Ti₂AlGaO₆ [R3], +1.5% biaxial strain in the (0001) plane by PBEsol -> total magnetic moment per atom 0.20 μB per atom
TaVNb₂S₈, two-dimensional (2D) nanosheet, +2.4% biaxial strain in its plane by WC -> total magnetic moment per atom 0.16 μB per atom